crystal & symmetry & system & theory & result \\
\hline
KHoTi2O6 & Pbcm & - & a symmetry test for piezoelectricity & size of the longitudinal piezoelectric coefficient d along c 0.0 pC/N; largest coupling of a longitudinal thickness vibration 0.0 %; largest longitudinal piezoelectric strain coefficient 0.0 pC/N; largest longitudinal piezoelectric stress coefficient 0.00 C/m²; largest transverse coefficient e31,f of a clamped film 0.00 C/m²; largest longitudinal piezoelectric voltage coefficient 0 mV m/N \\
AgCs$_{2}$GeBr$_{4}$Cl$_{2}$ & No. 123 & - & r2SCAN+rVV10 & volume 30 Å³ per atom \\
BiIrY & No. 216 & - & isotropic Eliashberg theory in PBEsol & superconducting temperature by isotropic Eliashberg theory 1.0 K \\
Tl2TiS3 & Cmcm & - & r2SCAN+rVV10 & density 5.98 g/cm³; energy above competing phases 21 meV/atom; cohesive energy 4.12 eV/atom \\
CaWO$_{4}$ (calcium tungstate) & No. 13 & - & the Bethe-Salpeter equation (on r2SCAN's bands) & binding energy of the lowest singlet exciton by the Bethe-Salpeter equation 1.497 eV; height of the first bright exciton above the lowest singlet 621 meV; separation of the lowest singlet from the first that isn't dark 0.000 meV; total oscillator strength of the first bright exciton 0.78 per nm³; best-polarised oscillator strength of the first bright exciton 2.3 per nm³; height of the lowest singlet exciton above the lowest triplet 241.5 meV \\
GaMg & No. 63 & - & isotropic Eliashberg theory in PBEsol & superconducting temperature by isotropic Eliashberg theory 0.3 K \\
ThNF (thorium nitride fluoride) & No. 129 & temperature: 300 & r2SCAN meta-GGA & share of the heat-carrying phonons' scattering that is by four-phonon collisions at 300 K by the Boltzmann equation in r2SCAN 6 %; free path beyond which half of the heat is carried at 300 K by the Boltzmann equation in r2SCAN 7.5 nm \\
Ti$_{2}$Th$_{3}$N$_{6}$ & No. 139 & - & DFT (PBEsol) & phonon-limited resistivity at 300 K along the best direction 55.04 μΩ cm; ratio of the highest to the lowest resistivity by direction 9.56; phonon-limited resistivity at 77 K by Ziman's formula 10.80 μΩ cm; rise of the phonon-limited resistivity with temperature at 300 K 0.393 % per K; Drude lifetime of the electrons at 300 K 7.7 fs; plasma energy in PBEsol 2.84 eV \\